Calculated properties

## Mg$_{5}$ZnO$_{6}$ (space group P$\bar{6}$m2, #187)
DFT (PBEsol) results
lowest optical phonon frequency at Γ (imaginary shown as negative): 117.5 cm⁻¹
lattice thermal conductivity at 300 K, averaged over x, y and z: 28.30 W/(m K)
in-plane (⊥ c) lattice thermal conductivity at 300 K: 27.27 W/(m K)
lattice thermal conductivity parallel to c (300 K): 30.35 W/(m K)
mean κ$_{lat}$ of the monoisotopic crystal at T = 300 K: 29.46 W/(m K)

## HfZrS2Te2 (space group Cm)
HSE06+D3(BJ) results
remark: doubtful: the gap is so narrow that the bands may be crossed or inverted
theoretical E$_{gap}$: 0.1 eV